DFT results

Q: What does harmonic transition-state theory on r2SCAN+rVV10//rev-vdW-DF2 give for the reaction Mo(C6H6)2* → Mo(C6H6)* + C6H6* on Si-terminated tetragonal MoSi2(112) (remark: the same calculation in rev-vdW-DF2 missed its lab check on barriers; the path may rise further; only an estimate, as no saddle converged)?
A: The decadic logarithm of the forward rate coefficient in s⁻¹ at 200 °C is -8.7, the decadic logarithm of the forward rate coefficient in s⁻¹ at 300 °C is -4.9, the decadic logarithm of the forward rate coefficient in s⁻¹ at 400 °C is -2.2, the log10(k_rev/s⁻¹) at 300 °C, per site at unit coverages is -34.3 and the log10 of the fraction of gas-phase collisions with the surface that lead to reaction at 300 °C is -12.6.

Task: estimate the harmonic transition-state theory on optB88-vdW//rev-vdW-DF2 result for the surface reaction CH₃C(C)CH₃_ads → CH₃C(C)CH₂_ads + H_ads on single-crystal Mo(110) (remark: the same calculation in rev-vdW-DF2 missed its lab check on barriers).
Answer: decadic logarithm of the forward rate coefficient in s⁻¹ at 200 °C 8.3, decadic logarithm of the forward rate coefficient in s⁻¹ at 300 °C 9.0, decadic logarithm of the forward rate coefficient in s⁻¹ at 400 °C 9.6 and log10(k_rev/s⁻¹) at 300 °C, per site at unit coverages 3.7

Task: estimate the harmonic transition-state theory on r2SCAN+rVV10//rev-vdW-DF2 result for SiF₃CH₃(ads) → SiF₂CH₃(ads) + F(ads) on Si-terminated NbSi₂(10-12) (remark: the same calculation in rev-vdW-DF2 missed its lab check on barriers).
Answer: decadic logarithm of the forward rate coefficient in s⁻¹ at 200 °C 3.0, decadic logarithm of the forward rate coefficient in s⁻¹ at 300 °C 4.5, decadic logarithm of the forward rate coefficient in s⁻¹ at 400 °C 5.6, log10(k_rev/s⁻¹) at 300 °C, per site at unit coverages 3.8 and log10 of the fraction of gas-phase collisions with the surface that lead to reaction at 300 °C -8.3

Q: What does harmonic transition-state theory on optB88-vdW//rev-vdW-DF2 give for the reaction CpH* → (Cp)* + H* on Si-terminated CoSi2(111) (remark: the same calculation in rev-vdW-DF2 missed its lab check on barriers)?
A: The decadic logarithm of the forward rate coefficient in s⁻¹ at 200 °C is 6.5, the decadic logarithm of the forward rate coefficient in s⁻¹ at 300 °C is 8.0, the decadic logarithm of the forward rate coefficient in s⁻¹ at 400 °C is 9.1, the log10(k_rev/s⁻¹) at 300 °C, per site at unit coverages is 7.2 and the log10 of the fraction of gas-phase collisions with the surface that lead to reaction at 300 °C is -2.8.

Task: estimate the harmonic transition-state theory on r2SCAN+rVV10//rev-vdW-DF2 result for the reaction Al(CH3)I2* → AlI2* + CH3* on Al-terminated θ-CuAl2(001) (remark: the same calculation in rev-vdW-DF2 missed its lab check on barriers).
Answer: decadic logarithm of the forward rate coefficient in s⁻¹ at 200 °C 6.2, decadic logarithm of the forward rate coefficient in s⁻¹ at 300 °C 7.2, decadic logarithm of the forward rate coefficient in s⁻¹ at 400 °C 8.0, log10(k_rev/s⁻¹) at 300 °C, per site at unit coverages 7.9 and log10 of the fraction of gas-phase collisions with the surface that lead to reaction at 300 °C 0.0

Q: What does harmonic transition-state theory on optB88-vdW//rev-vdW-DF2 give for Ti(CH₃)Cl₂_ad → Ti(CH₃)Cl_ad + Cl_ad on Al-terminated γ-TiAl (110) (remark: the same calculation in rev-vdW-DF2 missed its lab check on barriers; no saddle was found on the path)?
A: The decadic logarithm of the forward rate coefficient in s⁻¹ at 200 °C is 9.7, the decadic logarithm of the forward rate coefficient in s⁻¹ at 300 °C is 10.4, the decadic logarithm of the forward rate coefficient in s⁻¹ at 400 °C is 11.0 and the log10(k_rev/s⁻¹) at 300 °C, per site at unit coverages is 13.1.

Q: What does harmonic transition-state theory on r2SCAN+rVV10//rev-vdW-DF2 give for the surface reaction CH₃NH₂_ads → CH₃NH_ads + H_ads on single-crystal W(110) (remark: the same calculation in rev-vdW-DF2 missed its lab check on barriers)?
A: The decadic logarithm of the forward rate coefficient in s⁻¹ at 200 °C is 5.5, the decadic logarithm of the forward rate coefficient in s⁻¹ at 300 °C is 6.8, the decadic logarithm of the forward rate coefficient in s⁻¹ at 400 °C is 7.7, the log10(k_rev/s⁻¹) at 300 °C, per site at unit coverages is -2.4 and the log10 of the fraction of gas-phase collisions with the surface that lead to reaction at 300 °C is 0.0.

Q: What does harmonic transition-state theory on optB88-vdW//rev-vdW-DF2 give for the reaction NH₂* + O* → NH* + OH* on the Rh(211) surface (remark: the same calculation in rev-vdW-DF2 missed its lab check on barriers)?
A: The log₁₀(k_1/s⁻¹), forward step, per site with θ = 1 for each adsorbed reactant, T = 200 °C is 1.5, the log₁₀(k_1/s⁻¹), forward step, per site with θ = 1 for each adsorbed reactant, T = 300 °C is 3.4, the log₁₀(k_1/s⁻¹), forward step, per site with θ = 1 for each adsorbed reactant, T = 400 °C is 4.7 and the log10(k_rev/s⁻¹) at 300 °C, per site at unit coverages is 4.3.

Q: What does harmonic transition-state theory on optB88-vdW//rev-vdW-DF2 give for the reaction Ru(dmbd)(CO)3* + O* → Ru(CH3C(CH2)C(CH2)CH2)(CO)3* + OH* on Ru(10-15) (dmbd: 2,3-dimethylbutadiene) (remark: the same calculation in rev-vdW-DF2 missed its lab check on barriers; the barrier may be too low, as DFT didn't follow the whole path; a much lower path may exist)?
A: The log₁₀(k_1/s⁻¹), forward step, per site with θ = 1 for each adsorbed reactant, T = 200 °C is -9.5, the log₁₀(k_1/s⁻¹), forward step, per site with θ = 1 for each adsorbed reactant, T = 300 °C is -5.6, the log₁₀(k_1/s⁻¹), forward step, per site with θ = 1 for each adsorbed reactant, T = 400 °C is -2.8 and the log10(k_rev/s⁻¹) at 300 °C, per site at unit coverages is -12.0.

Q: What does harmonic transition-state theory on RPBE//rev-vdW-DF2 give for the decomposition of chemisorbed or physisorbed SiCl₂I₂ to surface-bound SiCl₂I and I on Ni/Si-terminated NiSi(111) (remark: the reactant is unbound in this method, so this means little)?
A: The decadic logarithm of the forward rate coefficient in s⁻¹ at 200 °C is 10.5, the decadic logarithm of the forward rate coefficient in s⁻¹ at 300 °C is 10.9 and the decadic logarithm of the forward rate coefficient in s⁻¹ at 400 °C is 11.2.

Q: What does harmonic transition-state theory on optB88-vdW//rev-vdW-DF2 give for AlHF₂(ads) → AlHF(ads) + F(ads) on Al-terminated Al₃Ti(110) (remark: the same calculation in rev-vdW-DF2 missed its lab check on barriers)?
A: The decadic logarithm of the forward rate coefficient in s⁻¹ at 200 °C is 6.6, the decadic logarithm of the forward rate coefficient in s⁻¹ at 300 °C is 7.7, the decadic logarithm of the forward rate coefficient in s⁻¹ at 400 °C is 8.5, the log10(k_rev/s⁻¹) at 300 °C, per site at unit coverages is 11.5 and the log10 of the fraction of gas-phase collisions with the surface that lead to reaction at 300 °C is 0.0.

Task: estimate the harmonic transition-state theory on r2SCAN+rVV10//rev-vdW-DF2 result for CH₂NH₂(a) → CH₂(a) + NH₂(a) at the Si-terminated Mo₃Si(110) surface (remark: the same calculation in rev-vdW-DF2 missed its lab check on barriers).
Answer: decadic logarithm of the forward rate coefficient in s⁻¹ at 200 °C 0.6, decadic logarithm of the forward rate coefficient in s⁻¹ at 300 °C 2.9, decadic logarithm of the forward rate coefficient in s⁻¹ at 400 °C 4.5 and log10(k_rev/s⁻¹) at 300 °C, per site at unit coverages 0.0